First-principles data

With r2SCAN+rVV10, we obtain for CsLuTe2 in P63/mmc a volume of 37 Å^3/atom. Calculations on Mn2VAl in Fm-3m with r2SCAN yield a volume of 14 Å^3/atom. Calculations on Sr5InGa2 in I4/mcm with r2SCAN yield a volume of 37 Å^3/atom. Calculations on CsPb(BF4)Cl2 in P-4m2 with r2SCAN yield a volume of 22 Å^3/atom. Calculations on YPtAl2 in Cmcm with r2SCAN yield a volume of 19 Å^3/atom. Calculations on LiGeF3 in R-3 with r2SCAN+rVV10 yield a volume of 14 Å^3/atom. Calculations on Na3PmDy2Te6 in C2/m with r2SCAN+rVV10 yield a volume of 31 Å^3/atom. With r2SCAN, we obtain for Ti2Pd9Au in P4/mmm a volume of 15 Å^3/atom. Calculations on CaNi2B in P6222 with r2SCAN yield a volume of 13 Å^3/atom. Calculations on SrCo2Cl6 in C2/c with r2SCAN+U+rVV10 yield a volume of 26 Å^3/atom. Calculations on Cs2ScPu3O12 in R-3m with r2SCAN yield a volume of 18 Å^3/atom. Calculations on LiFePuO6 in P42nm with r2SCAN+U yield a volume of 11 Å^3/atom. With r2SCAN, we obtain for Sc2Pt3In5 in Cmc21 a volume of 21 Å^3/atom. Calculations on Nb5Rh6Cu in Immm with r2SCAN yield a volume of 15 Å^3/atom. With r2SCAN, we obtain for Na3PrPm2S6 in C2/m a volume of 24 Å^3/atom. Calculations on Ra2LaCu2TaO8 in P4/mmm with r2SCAN yield a volume of 14 Å^3/atom. With r2SCAN, we obtain for Cs3LiCd2F9 in P-3m1 a volume of 17 Å^3/atom. With r2SCAN, we obtain for Ac3Mn2PuN6 in C2/m a volume of 18 Å^3/atom. Calculations on SrLa2Pd4Ge4 in Immm with r2SCAN yield a volume of 22 Å^3/atom. With r2SCAN+rVV10, we obtain for UGeSe4 in P2/m a volume of 28 Å^3/atom. Calculations on Pd14InTe in P4/mmm with r2SCAN yield a volume of 16 Å^3/atom. With r2SCAN+U, we obtain for Rb2BiCu3F12 in C2/m a volume of 15 Å^3/atom. Calculations on La2MgNiBi in P4/mmm with r2SCAN+rVV10 yield a volume of 28 Å^3/atom. Calculations on Cs2Sc2HfS6 in C2/m with r2SCAN+rVV10 yield a volume of 27 Å^3/atom.